Co2 Pt1 Rh1, (100) thin film, about 7 Å thick, with Al for the outermost Co
functional: PBEsol
mean nearest-neighbour distance: 2.501 Å
height difference Δz between the highest and lowest atoms: 5.669 Å
separation between a replacement atom and the closest atom in the rest of the thin film: 2.466 Å

MgPd8 in I4/mmm, (100) surface, 12.4 Å film
functional: r2SCAN
mean nearest-neighbour distance: 2.720 Å
vertical distance between the film's topmost and bottommost nuclei: 10.97 Å
shortest interatomic distance: 2.694 Å

YbPd2Si in Pnma, (010) surface, 6.9 Å film
functional: r2SCAN
mean nearest-neighbour distance: 2.510 Å
vertical distance between the film's topmost and bottommost nuclei: 5.960 Å
shortest interatomic distance: 2.356 Å

La5In3 in I4/mcm, (101) surface, 13.8 Å film
functional: r2SCAN
mean nearest-neighbour distance: 3.270 Å
vertical distance between the film's topmost and bottommost nuclei: 12.24 Å
shortest interatomic distance: 3.021 Å

monoclinic Au1 Ca1 Ga1 In1(100) in No. 12, 10.4 Å film
functional: r2SCAN
mean nearest-neighbour distance: 2.789 Å
vertical distance between the film's topmost and bottommost nuclei: 8.627 Å
shortest interatomic distance: 2.638 Å

monoclinic Br4 Hg1 Ti2(010) in No. 12, 8.6 Å film
functional: PBEsol
mean nearest-neighbour distance: 2.600 Å
vertical distance between the film's topmost and bottommost nuclei: 7.216 Å
shortest interatomic distance: 2.433 Å

orthorhombic K2 Pd3 Te4(001) in No. 69, 13.5 Å film
functional: r2SCAN
mean nearest-neighbour distance: 2.879 Å
vertical distance between the film's topmost and bottommost nuclei: 10.61 Å
shortest interatomic distance: 2.630 Å

orthorhombic Ba1 O4 S1(001) in No. 62, 7.1 Å film
functional: HSE06
mean nearest-neighbour distance: 1.685 Å
vertical distance between the film's topmost and bottommost nuclei: 6.343 Å
shortest interatomic distance: 1.447 Å

tetragonal Cs1 Cu1 F3(100) in No. 127, 12.9 Å film
functional: r2SCAN
mean nearest-neighbour distance: 2.093 Å
vertical distance between the film's topmost and bottommost nuclei: 11.80 Å
shortest interatomic distance: 1.815 Å

hexagonal Pd1 Pt1(11-20) in No. 187, 6.8 Å film
functional: r2SCAN
mean nearest-neighbour distance: 2.617 Å
vertical distance between the film's topmost and bottommost nuclei: 5.379 Å
shortest interatomic distance: 2.550 Å

tetragonal Au1 Ba1 Ni1 Sn2(100) in No. 129, 9.4 Å film
functional: r2SCAN
mean nearest-neighbour distance: 2.779 Å
vertical distance between the film's topmost and bottommost nuclei: 7.627 Å
shortest interatomic distance: 2.522 Å

rhombohedral B1 Se1 in No. 166, free-standing 2D crystal, 1 layer
functional: r2SCAN+D3(BJ)
mean nearest-neighbour distance: 1.886 Å
height difference Δz between the highest and lowest atoms: 3.522 Å
cell parameter a: 3.252 Å